Compound & Space group & Case & Functional & Result \\
\hline
Si2HCl5 & P21/c & +2.4% uniaxial strain along [001] & HSE06+D3 & longest distance from Cl to its first shell of neighbours 2.038 Å \\
C₂₀H₈Cl₄N₂ & P2₁/c & under an applied pressure of 4 GPa & r2SCAN+D3(BJ) & longest distance from Cl to its first shell of neighbours 1.712 Å; change in volume -15.69 % \\